When the (11-20) surface of MgNi7Si4O16 (R-3m) is calculated with r²SCAN+U, the surface energy per unit area is 2.00 J m⁻².
We ran G0W0 with spin-orbit coupling on SiAsS (P-1, no. 2) and found that its computed VBM–CBM gap is 2.38 eV.
We ran r²SCAN+rVV10 on CsHf9In2Bi3 (P-3m1, no. 164) and found that its density is 11.14 g/cm³, its E_compound − E_competing phases is 5 meV/atom, its cohesive energy Ec is 5.19 eV/atom and its DOS(EF) is 0.65 per eV per atom.
When HgPb3 (Pm-3m) is calculated with r²SCAN, the magnetization M is 0.00 μB per atom.
When Fe3AlSi2 (P4/mmm, no. 123) is calculated with r²SCAN, the incompressibility is 247 GPa.
When the (0001) surface of TaAl2B4 (R-3m) is calculated with r²SCAN, the surface energy per unit area is 1.12 J m⁻².
We ran r²SCAN on vanadium(II) oxide (VO) (C2/m, no. 12) and found that its highest magnetic moment on any atom is 1.56 Bohr magnetons, its magnetic polarization J is 0.00 T and its spin polarization ratio at the Fermi energy (absolute value) is 0.00 %.
When a WRu3(0001) slab (P63/mmc, no. 194) is calculated with r²SCAN, the workfunction is 4.67 eV.
When NaY2Al7C7 (P-3m1, no. 164) is calculated with r²SCAN, the E_f is -0.35 eV/atom.
When the (102) surface of TiW2MnFe5Al3 (I-4m2) (no spin) is calculated with r²SCAN (remark: may be polar), the surface energy per unit area is 3.75 J m⁻².
We ran r²SCAN on RbSc15O4 (P63/mmc, no. 194) and found that its E_f is -1.22 eV/atom.
When MgZnTiO4 (P4122, no. 91) is calculated with HSE06, the computed smallest direct band-gap energy Eg,dir is 4.51 eV.
We ran the study of adsorption in HSE06+D4 (starting from r²SCAN's structures) on a SmScS3(101) slab (Pnma, no. 62) and found that its CO adsorption energy (HSE06+D4) is -0.61 eV.
We ran r²SCAN on Yb3AsN (Pm-3m, no. 221) and found that its volume per atom is 20.3 A^3/atom.
When BZT (barium zinc tantalum oxide) is calculated with r²SCAN, the magnetization M is 0.00 μB per atom.
We ran RPBE on ZrRu6AlC2 (P4/mmm) (remark: −0.80 eV on another face) and found that its E_ads(N) from RPBE is -1.17 eV.